Computed values

Within r2SCAN ΔSCF on r2SCAN+rVV10 geometries, a surface Si atom (bonded to 3 Ge, and to Cl of the adsorbate; 0.5 Å below the adsorbate-free surface's top heavy atom) beside reacted SiCl4 (split into Cl3Si (on Ge) and Cl (on Si)) on clean p(2×2)-reconstructed Si0.5Ge0.5(100) surface with asymmetric dimers (adsorbed at an areal density of 0.82/nm²) (remark: its lab check passed, but had no case like this; one random arrangement of the alloy; other products may be lower) is found to have a Si 2p3/2 BE (vs. E_vac of the adsorbate-free surface, one-point calibration to experiment) of 105.04 eV, a Si 2p3/2 binding energy shift relative to the substrate peak of 0.83 eV, a Si 2p3/2 core-level shift excluding final-state screening, relative to the same line of the substrate of 0.66 eV and a final-state contribution to the Si 2p3/2 core-level shift relative to the substrate peak of 0.17 eV.
A Zn atom (neighbours O at 1.94, 1.99, 2.00 and 2.02 Å; nearest metal Zn at 3.04 Å; 2.17 Å from the defect) at an O vacancy (charge +2; the missing O was bonded to 2 Ga and 2 Zn; nearest metals Ga at 2.1 Å, Zn at 2.2 Å, Zn at 2.3 Å, Ga at 2.4 Å and In at 3.4 Å) in InGaZnO4 (amorphous, quench rate = 3 K/ps) was studied in r2SCAN ΔSCF (remark: not checked against measurements; a learned potential made the glass; without the cell's charged background, about 0.2 eV higher per unit of positive charge), where its core-electron binding energy shift ΔCEBE of Zn 2p from the Zn mean in the defect-free film equals 0.22 eV.
a slab model of the orthorhombic Pca21 Hf0.5Zr0.5O2 (100) surface (free-standing, 6 cation layers) (polar axis c, Hf and Zr in alternate planes, 1×2 cell, bare, doped with 1 Y for Hf and 1 interstitial H per 51 Å² cell, dopants in the second cation layer at the face with the lower vacuum level before doping) was studied in r2SCAN+rVV10 (remark: not checked against measurements; includes a move of the H to the surface), where its mean bond-vector displacement upon doping in cation plane 1, counted from the undoped film's higher-vacuum-level face equals 0.00 Å, its mean bond-vector displacement upon doping in cation plane 2, counted from the undoped film's higher-vacuum-level face equals 0.01 Å, its mean bond-vector displacement upon doping in cation plane 3, counted from the undoped film's higher-vacuum-level face equals 0.01 Å, its mean bond-vector displacement upon doping in cation plane 4, counted from the undoped film's higher-vacuum-level face equals 0.05 Å, its mean bond-vector displacement upon doping in cation plane 5, counted from the undoped film's higher-vacuum-level face equals 0.15 Å and its mean bond-vector displacement upon doping in cation plane 6, counted from the undoped film's higher-vacuum-level face equals 0.25 Å.
Within r2SCAN+rVV10//rev-vdW-DF2, CH3CH2I(ads) → CH2CH2I(ads) + H(ads) on Mo(110) at a (CH3)3CN precoverage of 2.9 nm⁻² (surface cell area 1.75 nm²) (remark: the same calculation in rev-vdW-DF2 missed its lab check on clean surfaces' barriers; the barrier may be too high, as the path starts above the reactants' lowest state; the path may rise further; only an estimate, as no saddle converged; further bonds break past the saddle) is found to have a transition-state energy relative to the adsorbed reactant of 0.76 eV.
Within r2SCAN+rVV10, the band of the bend of SH bonded to Hf and Zn (the 3rd highest in wavenumber of 4 such; one mode per cell) at the reacting site after the step S-H* + HfCl4 → S-HfCl3* + HCl on zinc-blende ZnS(110), with one H2S for each top Zn, a third of them split into SH and H (1.2 nm² cell) (remark: not checked against measurements; the product may have lower forms) is found to have a per-cell infrared absorption intensity for light polarized normal to the surface of 0.2 km/mol.
atomic F adlayer on Al-terminated NiAl(100) (surface cell area 1.0 nm²) was studied in optB88-vdW//rev-vdW-DF2 (remark: not checked against measurements; the surface itself rearranges), where its adlayer formation energy per adsorbate at 14.1/nm², with gas-phase F2 as the reference state equals -4.73 eV.
thermal ALD of ZrAl3 on Al-terminated D023-ZrAl3(110) from Zr(CH3O)(MeCp)2(CH3), then Al(CH3)3 (doses: 10 Pa for 2 s then 100 Pa for 10 s, with 5 s purges) was studied in a mean-field microkinetic model on RPBE//rev-vdW-DF2 (worse than guessing on published processes) (remark: this model missed its lab check; the model has no sink for the precursor's carbon, so any that stays limits growth; the cycles deposit an excess of the co-reactant's metal; the co-reactant alone keeps depositing its own metal), where its net growth per cycle (GPC) of Al at 400 °C equals 49 atoms/nm² and its net growth per cycle (GPC) of Zr at 400 °C equals 0.00 atoms/nm².
Within HSE06, Cu incorporated on the Si sublattice in 3C-SiC (3C polytype, charge 0, spin 3/2, about Td symmetry, nucleus: Si with 4 C at 1.89 Å, 5.34 Å from the atom with the most spin, mean of 12 alike) is found to have a spin density integrated over the atom's Voronoi cell of -0.001 electrons and a site-projected net spin of p character (PAW sphere) of -0.001 electrons.